Calculated properties

A neutral Sr vacancy (V_Sr) in SrGeSe3 (space group #12) (simulation box of 30 atoms) was studied in AM05 (remark: doubtful: the moment doesn't fit the electron count, so bands are partly filled on this k-mesh), where its total spin magnetic moment of the cell equals 1.664 μB and its maximum site-projected spin moment equals 0.166 μB. A neutral Y-on-Ga antisite in YGaI4 (space group C2/m) (36-atom cell) was studied in rVV10 (remark: doubtful), where its total spin magnetic moment of the cell equals 0.259 μB and its maximum site-projected spin moment equals 0.057 μB. Within DFT-LDA, neutral antisite Ga on the P sublattice (Ga_P) (site 4 of 7) in Ga5Al2P7 (gallium aluminum phosphide) (space group #8) (simulation box of 42 atoms) (remark: doubtful: the moment doesn't fit the electron count, so bands are partly filled on this k-mesh) is found to have a total spin magnetic moment of the cell of 0.928 μB and a maximum site-projected spin moment of 0.107 μB. A neutral Sn vacancy in K2CaSnO4 (space group P2/m) (32-atom cell) was studied in r²SCAN, where its total spin magnetic moment of the cell equals 4 μB and its maximum site-projected spin moment equals 0.859 μB. Within r2SCAN+D3(BJ)-ATM, P substituting for Se in chalcopyrite AgGaSe2 (space group I-42d) (1 in 16) is found to have a total spin magnetic moment of the cell of 1 μB and a maximum site-projected spin moment of 0.264 μB. A neutral P interstitial in In6AlPAs6 (space group Imm2) (28-atom cell) was studied in PBEsol0 (remark: doubtful), where its total spin magnetic moment of the cell equals 0.000 μB and its maximum site-projected spin moment equals 0.000 μB. A neutral F vacancy (V_F) (site 2 of 5) in Ag3PtF7 (silver platinum fluoride) (space group #8) (simulation box of 33 atoms) was studied in r²SCAN, where its total spin magnetic moment of the cell equals 1 μB and its maximum site-projected spin moment equals 0.441 μB. N on the O site (N_O) (5-fold site) in La2FeAlO6 (lanthanum iron aluminum oxide) (space group #12) (doped with 4.17% nitrogen) was studied in AM05, where its total spin magnetic moment of the cell equals 19 μB and its maximum site-projected spin moment equals 3.888 μB. Neutral H at an interstitial site (H_i) in NaSrLaF6 (sodium strontium lanthanum fluoride) (space group #143) (simulation box of 27 atoms) was studied in GGA-PBEsol, where its total spin magnetic moment of the cell equals 1 μB. In substituting for Mo in MoO3-II (space group P21/m) (1 in 8) was studied in r2SCAN+rVV10, where its total spin magnetic moment of the cell equals 3 μB and its maximum site-projected spin moment equals 1.518 μB. Ta on the Nb site (Ta_Nb) in Ba2FeNbO6 (barium iron niobium oxide) (space group #225) (1/4 substitution) was studied in GGA-PBEsol (remark: not the ground state), where its total spin magnetic moment of the cell equals 20 μB and its maximum site-projected spin moment equals 3.975 μB. Within GGA-PBEsol, a neutral Li interstitial in Li2AgBiCl6 (space group R3) (30-atom cell) is found to have a total spin magnetic moment of the cell of 1 μB and a maximum site-projected spin moment of 0.360 μB.